Computed values

When an atomically thin sheet of Sn2S3Se (Cm) (2 monolayers) is calculated with HSE06@PBE (remark: doubtful), the E_vac − E_CBM is 4.9 eV.
When the (110) chalcopyrite silver thiogallate surface (I-42d) (6.1 Å thick layer) is calculated with rev-vdW-DF2, the E_vac − E_CBM is 4.4 eV.
When an atomically thin sheet of MoSSe (P6_3mc) (3 monolayers) is calculated with DFT-LDA (remark: doubtful), the E_vac − E_CBM is 3.9 eV.
We ran DFT-LDA on the (100) SnGeO4 surface (Cmmm) (6.5 Å thick layer) and found that its E_vac − E_CBM is 7.7 eV.
We ran DFT-LDA on a sheet of SnPtS2Se2 (Pm) (1 layer) (remark: doubtful) and found that its E_vac − E_CBM is 4.8 eV.
When the (100) Y2Sc3N5 surface (C2/m) (19.0 Å thick layer) is calculated with DFT-LDA, the E_vac − E_CBM is 2.6 eV.
When a sheet of Si4H (with Br for the outermost H) is calculated with GGA-PBE, the E_vac − E_CBM is 4.5 eV.
We ran PBE+D3 on an atomically thin sheet of indium monotelluride (P6_3/mmc) (layer number N = 1) and found that its E_vac − E_CBM is 3.9 eV.
We ran HSE06@PBE on the (100) zinc metasilicate surface (C2/m) (11.8 Å thick layer) and found that its E_vac − E_CBM is 4.5 eV.
We ran GGA-PBE on an atomically thin sheet of BiSb3Se3STe2 (remark: doubtful) and found that its E_vac − E_CBM is 4.9 eV.
When the (100) surface of stishovite (SiO2) (P42/mnm) (6.3 Å film) is calculated with HSE06@PBE, the E_vac − E_CBM is 3.4 eV. As measured, SiO2 (phase not stated) has an electron affinity of 0.9 eV.
We ran rev-vdW-DF2 on a sheet of Sb4Se3Te3 (C2/m) (2 layers) and found that its E_vac − E_CBM is 4.8 eV.
When an atomically thin sheet of TiSnS4 (C2/m) (layer number N = 1) is calculated with PBE+D3(BJ), the E_vac − E_CBM is 6.3 eV.
We ran GGA-PBE on the (11-20) GaAlN2 surface (P3m1) (4.8 Å thick layer) and found that its E_vac − E_CBM is 3.9 eV.
When the (001) scandium aluminate surface (C2/m) (12.8 Å thick layer) is calculated with GGA-PBEsol, the E_vac − E_CBM is 2.3 eV.
We ran PBE+U on the (110) anatase titania surface (I4_1/amd) (4.0 Å thick layer) and found that its E_vac − E_CBM is 3.7 eV. As measured, TiO2 (anatase, I41/amd) has an electron affinity of 3.9 eV.